Calculations on one impact of a neutral 25 eV Ar atom on clean Si(100) surface with the p(2×2) buckled-dimer reconstruction (incident along the normal, aimed at a point 0.1 Å from the middle of the widest gap between the top atoms, on a line that passes 2.00 Å from Si 1.4 Å below the top and 0.10 Å from Si 2.7 Å below the top, slab at 0 K, depths below the host's highest atom, negative above it) with r2SCAN molecular dynamics (remark: one trajectory, not a mean) yield a gain in potential energy (at 36 fs) of 13.47 eV, a gain in potential energy (at 50.5 fs) of 9.73 eV, a gain in potential energy (at 214.5 fs) of 14.71 eV, a gain in potential energy (at 382.5 fs) of 11.08 eV, a gain in potential energy (at 547.5 fs) of 9.34 eV and a gain in potential energy (at 682.5 fs) of 8.31 eV.

Calculations on the gas-phase reaction GaI3 + HF → GaFI2 + HI with PBE0-D3(BJ) yield a reaction enthalpy at 298 K of 53.9 kJ/mol and a reaction entropy at 298 K and 1 bar of 17 J/(mol K).

Calculations on the reaction NiCp2* + O* → Ni(cyclo[CCHCHCHCH])(Cp)* + OH* on Ni(111) with RPBE//rev-vdW-DF2 (remark: this method puts whole depositions too far uphill) yield a reaction energy (each species adsorbed separately) of -1.03 eV.

With LAK + Landauer transport, we obtain for the C11b WSi2 grain boundary (asymmetric, 45°, planes (-3 0 -1)/(5 -3 4)) (remark: the same calculation in r2SCAN missed its lab check on pure metals' clean boundaries; sensitive to the cell, as the crystal has few channels; a form of nearly equal energy has another resistance) a specific resistance of 24.4 fΩ m², a mean electron reflection probability (incident from the (-3 0 -1) grain) of 76.1 %, a mean electron reflection probability (incident from the (5 -3 4) grain) of 77.0 % and a Landauer conductance per area of 0.03134 ×10¹⁵ S/m².

With harmonic transition-state theory on r2SCAN+rVV10//rev-vdW-DF2, we obtain for the reaction Rh(acac)2* → Rh(acac)* + acac* on Al/Rh-terminated RhAl(110) (acac: acetylacetonate) (remark: the same calculation in rev-vdW-DF2 missed its lab check on barriers; the barrier may be far too high, as the path may not begin at the reactant's lowest pose) a log10 of the forward rate constant in s⁻¹ (200 °C) of 1.3, a log10 of the forward rate constant in s⁻¹ (300 °C) of 3.8, a log10 of the forward rate constant in s⁻¹ (400 °C) of 5.5 and a log10 of the backward rate constant in s⁻¹ (300 °C, per site at unit coverages) of 0.7.

With DFT-r2SCAN, we obtain for silicon incorporated on the hafnium sublattice (SiHf) in orthorhombic ordered Hf0.5Zr0.5O2 (Cmmm) (remark: the spin is unsure; this charge state isn't settled) a local moment on the Si atom (charge +3, in its PAW sphere) of -0.01 μB, a local moment on the Si atom (charge -1, in its PAW sphere) of 0.05 μB and a local moment on the Si atom (charge -2, in its PAW sphere) of 0.04 μB.

With a collision-limit estimate on r2SCAN-D4//PBE0-D3(BJ), we obtain for the gas-phase reaction Hf(OH)(OMe)3 → Hf(OH)(OMe)2 + OMe (remark: not checked against measurements) a log10 of an upper bound on the high-pressure rate constant in s⁻¹ (200 °C) of -32.0, a log10 of an upper bound on the high-pressure rate constant in s⁻¹ (300 °C) of -23.1 and a log10 of an upper bound on the high-pressure rate constant in s⁻¹ (400 °C) of -16.8.

With B2GP-PLYP-D3(BJ)//ωB97X-D3(BJ), we obtain for the gas-phase dissociative ionization e⁻ + Ga(NHMe) → Ga + NHMe⁺ (rearranged) + 2 e⁻ (remark: not checked against measurements) a thermochemical threshold energy at 0 K of 9.35 eV.

With DFT-r2SCAN, we obtain for the (10-13) twin boundary in WC-type MoP (remark: not checked against measurements) a work of separation to the crystal's plain, relaxed faces of 3.93 J/m² and a work of cleaving the perfect crystal on the boundary's planes of 5.38 J/m².

With r2SCAN ΔSCF on r2SCAN+rVV10 geometries, we obtain for a surface Mo atom (bonded to O and 10 Mo, and to C and O of the adsorbate; 1.1 Å below the adsorbate-free surface's top heavy atom; one of 2 alike) beside reacted Mo(CO)6 (split into C5MoO5 (on Mo and O) and CO (on Mo)) on Mo(110), with half a layer of O in threefold hollows (2×1) (coverage 0.89 per nm²) (remark: its lab check passed, but had no case like this; other products may be lower) a core-level Mo 3d5/2 binding energy (from the Fermi level, calibrated to one measured line) of 228.08 eV, a core-level Mo 3d5/2 binding-energy shift (relative to the substrate's own line) of 0.18 eV, an initial-state part of the Mo 3d5/2 shift (relative to the substrate's own line) of 0.33 eV and a final-state (screening) part of the Mo 3d5/2 shift (relative to the substrate's own line) of -0.15 eV.

Calculations on SiHF2* decomposition to SiHF* + F* on the Si termination of C49-TiSi2(021) in the a < c < b cell setting with harmonic transition-state theory on optB88-vdW//rev-vdW-DF2 (remark: the same calculation in rev-vdW-DF2 missed its lab check on barriers) yield a log10 of the forward rate constant in s⁻¹ (200 °C) of 4.9, a log10 of the forward rate constant in s⁻¹ (300 °C) of 6.3, a log10 of the forward rate constant in s⁻¹ (400 °C) of 7.3 and a log10 of the backward rate constant in s⁻¹ (300 °C, per site at unit coverages) of 7.4.

With DFT-r2SCAN, we obtain for a self-supporting film (orientation (100), thickness 2.98 nm) of cubic tantalum (Im-3m) (18 ML, T = 300 K, I ∥ [001], atomic-sphere projection) a share of the ballistic conductance (layer 1 from the top) of 4.2 %, a share of the ballistic conductance (layer 2 from the top) of 3.5 %, a share of the ballistic conductance (layer 3 from the top) of 4.5 %, a share of the ballistic conductance (layer 4 from the top) of 6.0 %, a share of the ballistic conductance (layer 5 from the top) of 6.3 % and a share of the ballistic conductance (layer 6 from the top) of 6.4 %.

Calculations on the transition state for the gas-phase reaction of Al(CH3)3 with Si(OH)(OSiH3)3 to give Al(OSi(OSiH3)3)(CH3)2 and CH4 (singlet path; second reactant: a molecular model of a lone silanol; surface modeled: silica) with ωB97X-D3(BJ) yield a Al-C distance (breaking bond) of 2.10 Å, a Al-C Mayer bond order (breaking bond) of 0.74, a H-O distance (breaking bond) of 1.14 Å, a H-O Mayer bond order (breaking bond) of 0.50, a Al-O distance (forming bond) of 1.92 Å and a Al-O Mayer bond order (forming bond) of 0.54.

With PBE0-D3(BJ)//ωB97X-D3(BJ), we obtain for the gas-phase dissociative ionization e⁻ + LaCl3(NCMe) → LaCl2(NCMe)⁺ + Cl + 2 e⁻ (NCMe: acetonitrile) (remark: not checked against measurements) a thermochemical threshold energy at 0 K of 10.35 eV.

With PBE0-D3(BJ) on r2SCAN+rVV10 geometries, we obtain for one Ar atom in amorphous phase of Al2O3 (guest in the most stable position of one cell, its centre 2.3 Å from the nearest atom of the empty glass, nearest guest–host pair Ar–Al at 2.47 Å) (remark: not checked against measurements; a learned potential made the glass) a solution energy (from the free gas, negative if bound) of 1.71 eV.

With transition-state theory on RPBE//r2SCAN+rVV10, we obtain for the reaction aniline → NHPh* + H* (dissociative adsorption) on adsorbate-free W(110) (periodic surface cell, 1.13 nm²) (remark: r2SCAN+rVV10 missed its lab check on barriers) a log10 of the rate constant of crossing the barrier in s⁻¹ (from the adsorbed state, 100 °C) of 4.1, a log10 of the rate constant of crossing the barrier in s⁻¹ (from the adsorbed state, 200 °C) of 6.0, a log10 of the rate constant of crossing the barrier in s⁻¹ (from the adsorbed state, 300 °C) of 7.3 and a log10 of the rate constant of crossing the barrier in s⁻¹ (from the adsorbed state, 400 °C) of 8.2.

With PBE0-D3(BJ)/SMD//B3LYP-D4, we obtain for the aqueous cleavage of the Hf-O bond of Hf(OH)3-OHf(OH)3 (a cluster model of HfO2) by acetic acid (3 further explicit waters, etchant at 1 mol/L, a path on which the metal first binds the new group) (remark: this method missed its lab check; the metal has fewer neighbors than in many solids, so may react far more easily than its film; the metal may hold too few waters; ωB97M-V's barriers on metals are below measured ones; forms with a further bridge, which can be much lower, were left out) a Gibbs energy barrier at 25 °C (largest rise from the reactants or any minimum reached first) of 47.6 kJ/mol and a log10 of the Eyring rate per bond in s⁻¹ (25 °C, 1 mol/L of etchant) of 4.5.

With RPBE on r2SCAN geometries, we obtain for substitutional Al on the Hf site in amorphous Hf41Si11N48 (average over sites) (remark: not checked against measurements; a learned potential made the glass; some hops differ from the host atom's; some hops end in hardly any well; sites were chosen for an easy hop of the host's atom) an activation energy of the vacancy hop relative to Hf's own (barrier difference less binding) of -0.93 eV.

Calculations on a single Rh adatom on one layer of pseudomorphic Cu on Rh(111) with transition-state theory on PBEsol (remark: not checked against measurements; the added element's arrangement is assumed; the prefactor is assumed, and may be tenfold off) yield a rate per path of exchange with a surface atom (25 °C) of 2.9e+10 s⁻¹ and a rate per path of exchange with a surface atom (100 °C) of 7.3e+10 s⁻¹.

With HISS, we obtain for H interstitial in amorphous In-Ga-Zn-O (In:Ga:Zn = 3:1:1) (remark: a learned potential made the glass; not checked against measurements) a standard deviation over sites of the lowest single-hop barrier (charge +1, the proton moves to another O) of 0.25 eV.

Calculations on the gas-phase dissociation Y(iPr-fmd)2 → Y(iPr-fmd) + iPr-fmd (iPr-fmd: N,N'-diisopropylformamidinato) with r2SCAN-D4//ωB97X-D3(BJ) (remark: not checked against measurements) yield a bond dissociation energy at 0 K of 4.84 eV.

Calculations on a Ga atom (bonded to 4 O at 1.77 to 1.93 Å) in amorphous InGaZnO4 of low density (5.53 g/cm³) (defect-free, quenched sample 4) with r2SCAN with semicore states (remark: such values missed their lab check; a learned potential made the glass) yield a quadrupole coupling C_Q of ⁷¹Ga of -28.1 MHz.

Calculations on the reaction OH* + Si(nBu)(OH)3 → C4H11O3Si* + H2O (Si(nBu)(OH)3 = butyltrihydroxysilane) on methyl-terminated amorphous SiO2 with residual OH (2.8 Si-CH3 and 1.4 OH per nm²), a model of SiOCH (10 Pa gas pressure, 1.45 nm² cell) with transition-state theory on r2SCAN+rVV10 (remark: this method missed its lab check on sticking probabilities; one patch of a glass that a learned potential made; the slab may have a lower form; with estimated vibrations) yield a log10 of the net rate per site in s⁻¹, ignoring competing reactions (150 °C) of -7.0, a log10 of the net rate per site in s⁻¹, ignoring competing reactions (250 °C) of -6.3, a log10 of the net rate per site in s⁻¹, ignoring competing reactions (350 °C) of -5.8 and a log10 of the net rate per site in s⁻¹, ignoring competing reactions (450 °C) of -5.4.

Calculations on bulk solid GeF4 (crystalline molecular solid, I-43m symmetry, primitive-cell Z = 1) with rev-vdW-DF2 (remark: this method missed its lab check on differences between like compounds; melting and decomposition are ignored; this functional's sublimation energies depend on the pseudopotentials) yield a log10 of the vapor pressure in Pa (-175 °C) of -4.5, a log10 of the vapor pressure in Pa (-125 °C) of 1.5, a log10 of the vapor pressure in Pa (-75 °C) of 4.5, a log10 of the vapor pressure in Pa (25 °C) of 7.3 and a sublimation temperature at a vapor pressure of 1 Torr of 156 K.